Calculated properties

(101) surface of α-cristobalite SiO2 with a single-silanol density of 4.9 nm⁻², surface O atom (bonded to Si, and to Sb of the adsorbate; 0.3 Å below the adsorbate-free surface's top heavy atom) beside the adsorbed product of the step O-SbCl2* + Te(SiMe3)2 → O-SbCl(Te(SiMe3))* + SiMe3Cl (earlier: SbCl3 binds at O-H and loses Cl as HCl), surface concentration Γ = 0.61 nm⁻² by r2SCAN ΔSCF on r2SCAN+rVV10 geometries (remark: its lab check passed, but had no case like this; the product may have lower forms; less sure, as electrons probably drifted into a level that the hole pulls down) -> core-level O 1s binding energy (from the vacuum level of the adsorbate-free surface, calibrated to one measured line) 536.67 eV, core-level O 1s binding-energy shift (relative to the substrate's own line) -1.30 eV, final-state (screening) part of the O 1s shift (relative to the substrate's own line) -0.86 eV
pristine (-111) facet of m-HfO2, surface O atom (bonded to 2 Hf, and to Si of the adsorbate; 0.1 Å above the adsorbate-free surface's top heavy atom) beside the adsorbed product of the step SiH(NMe2)3 → SiH(NMe2)2* + NMe2*, surface concentration Γ = 0.76 nm⁻² by HSE06 ΔSCF on r2SCAN+rVV10 geometries (remark: its lab check passed, but had no case like this; the product may have lower forms) -> core-level O 1s binding energy (from the vacuum level of the adsorbate-free surface, calibrated to one measured line) 536.62 eV, core-level O 1s binding-energy shift (relative to the substrate's own line) 1.14 eV
bare rutile TiO2(110), O atom (in C2H3O2; bonded to C, and to Ti of the surface; one of 2 alike) of reacted acetic acid (split into C2H3O2 (on Ti) and H (on O)), coverage 0.87 per nm² by r2SCAN ΔSCF on r2SCAN+rVV10 geometries (remark: other products may be lower) -> core-level O 1s binding energy (from the vacuum level of the adsorbate-free surface, calibrated to one measured line) 537.89 eV, core-level O 1s binding-energy shift (relative to the substrate's own line) 1.83 eV, initial-state part of the O 1s shift (relative to the substrate's own line) 0.57 eV, final-state (screening) part of the O 1s shift (relative to the substrate's own line) 1.26 eV